Calculated properties

1. ZrTiSn2S8 [P2, monoclinic], 2D sheet, 1L: LDA formation energy per atom -0.94 eV per atom
2. As2Se3 (arsenic triselenide), 2D sheet: r2SCAN (remark: doubtful: it includes the strain energy of another functional's geometry) formation energy per atom -0.10 eV per atom
3. InGa2Al2Sb5 [R3m, rhombohedral]: PET-OMat-S (machine-learned potential) formation energy per atom -0.12 eV per atom
4. Zn2Al3 [Immm, orthorhombic]: PBEsol formation energy per atom 0.03 eV per atom
5. Al2GaP2As [P3m1, trigonal]: PET-OMat-S+D3(BJ) (machine-learned potential) formation energy per atom -0.47 eV per atom
6. GeSi4C [Cm, monoclinic]: rSCAN (remark: doubtful: it includes the strain energy of another functional's geometry) formation energy per atom 0.20 eV per atom
7. NiAs-type SnCu: LDA formation energy per atom 0.02 eV per atom
8. Mg2SiGeO6 [Cm, monoclinic]: SCAN (remark: doubtful: it includes the strain energy of another functional's geometry) formation energy per atom -2.58 eV per atom